Simulation summary

| compound | symmetry | theory | remark | result |
|---|---|---|---|---|
| triclinic NiW$_{3}$P$_{6}$O$_{24}$ | #1 | r2SCAN+U and HSE06 | signs depend on the cell's orientation | d21 coefficient 1.2 pC/N; d22 coefficient -0.5 pC/N; d23 coefficient -1.6 pC/N; d24 coefficient 4.0 pC/N; d25 coefficient -0.6 pC/N; d26 coefficient -1.5 pC/N |
| monoclinic VZrSi$_{2}$O$_{7}$ | #5 | r2SCAN+U and HSE06 | signs depend on the cell's orientation | d14 coefficient -2.4 pC/N; d16 coefficient -0.4 pC/N; d21 coefficient 0.6 pC/N; d22 coefficient 0.3 pC/N; d23 coefficient 1.0 pC/N; d25 coefficient -2.1 pC/N |
| monoclinic InZnAgSe$_{3}$ | #8 | r2SCAN+rVV10 and r2SCAN | signs depend on the cell's orientation | d11 coefficient 4.1 pC/N; d12 coefficient -0.6 pC/N; d13 coefficient -3.3 pC/N; d15 coefficient -3.5 pC/N; d24 coefficient 4.5 pC/N; d26 coefficient -0.1 pC/N |
| triclinic V$_{4}$CoNiO$_{12}$ | #1 | r2SCAN+U and HSE06 | signs depend on the cell's orientation | d11 coefficient 0.3 pC/N; d12 coefficient 0.1 pC/N; d13 coefficient -0.1 pC/N; d14 coefficient 0.1 pC/N; d15 coefficient 1.0 pC/N; d16 coefficient -0.5 pC/N |